[r2SCAN+SOC] La8P3NTe4 (space group R-3m), neutral vacant Te site (site 2 of 2), 32-atom supercell: density of states within about 0.4 eV of the Fermi level = 0.472 states/eV per atom